Calculated properties

formula & symmetry & case & theory & remark & result \\
\hline
ordered Mg$_{0.2}$Hg$_{0.8}$Te & I$\bar{4}$m2 & - & r2SCAN+rVV10 & - & energy above hull 7 meV/atom; cohesive energy 2.06 eV/atom; density 7.06 g/cm³; formation energy with spin-orbit coupling -0.340 eV/atom \\
(001)-oriented RbH$_{2}$I$_{3}$O$_{9}$ surface & P1 & top layer I (out of HI), then O (out of IO$_{2}$) and O, from the bulk band edges & r²SCAN & - & ionization potential 5.89 eV \\
(310)-oriented HgCd$_{2}$SeS$_{2}$ surface & Cmc2$_{1}$ & top layer HgCd$_{2}$SeS$_{2}$, then HgCd$_{2}$SeS$_{2}$ & r2SCAN+rVV10 & - & surface energy 0.43 J/m2 \\
LaPd$_{2}$Ga$_{0.5}$Sb$_{1.5}$ & P4/nmm & randomly substituted solid solution & r²SCAN & - & mean nearest neighbour distances (Pd–Ga) 2.53 Å; mean nearest neighbour distances (Pd–Sb) 2.69 Å \\
wurtzite ZnO & - & Al–vacancy defect pair ($\mathrm{Al_{Zn}}$–$\mathrm{V_{O}}$) & HSE & shallow levels aren't counted & highest stable charge 3 e; lowest stable charge 1 e \\
(010)-oriented ordered Zr$_{0.5}$Ti$_{0.5}$ surface & Amm2 & top layer Zr, then Zr and 2 Ti & r²SCAN & - & work function 3.03 eV \\
Cd$_{3}$BeS$_{4}$ & P$\bar{4}$3m & substitutional F on the S site ($\mathrm{F_{S}}$), growth conditions most conducive to defect formation & r2SCAN with HSE06 band edges & - & formation energy with Fermi level in mid gap 1.18 eV \\
SrVO$_{2}$(PO$_{4}$) & P2$_{1}$/c & (001) surface plane, top layer O, then Sr, from the bulk band edges & r²SCAN & - & electron affinity 4.83 eV \\
(001)-oriented LaCu$_{2}$O$_{4}$ surface & I4$_{1}$/a & top layer half a layer of Cu, then 2 O, from the bulk band edges & r²SCAN & - & ionization potential 4.35 eV \\
ZrS3 & P21/m & N on S's site, site 2e at 0.63 0.25 0.83 & r2SCAN+rVV10 with HSE06 band edges & - & unpaired electrons (charge +2) 1; unpaired electrons (charge +1) 0.00; unpaired electrons (charge 0) 1; unpaired electrons (charge -1) 0.00 \\
m-HfO$_{2}$ & - & Nb–N defect pair ($\mathrm{Nb_{Hf}}$–$\mathrm{N_{i}}$) & r²SCAN & Nb_Hf–N_i can rearrange into a lower defect; N_i(-3) can rearrange into a lower defect; the host may rearrange around N_i(-3); N_i can rearrange into a lower defect & binding energy (positive if they attract) (Nb_Hf(-1) + N_i(-3) → Nb_Hf–N_i(-4)) -0.15 eV \\
weberite-type La3TaO7 & Cmcm & (101) surface, ending in half a plane of O over O and O, from the bulk band edges & r²SCAN & - & electron affinity 2.05 eV \\
KLi$_{4}$NbO$_{5}$ & P$\bar{1}$ & O self-interstitial ($\mathrm{O_{i}}$) & r2SCAN with HSE06 band edges & - & zero phonon line (hole capture at charge -1) 2.88 eV; relaxation energy (hole capture at charge -1) 2.35 eV \\
(112)-oriented double perovskite Sr$_{2}$ZnMoO$_{6}$ surface & I4/m & top layer 2 O, then O & r²SCAN & - & filled surface states above valence top 0.39 eV; tensile surface stress averaged over directions 0.3 N/m \\
(211)-oriented CsSH surface & I4/m & top layer H, then Cs$_{2}$S$_{2}$, H and H & r2SCAN+rVV10 & - & surface energy 0.27 J/m2 \\
(10$\bar{1}$1)-oriented rosiaite-type CaSb$_{2}$O$_{6}$ surface & - & top layer O, then O and Sb & r²SCAN & - & surface energy 1.06 J/m2 \\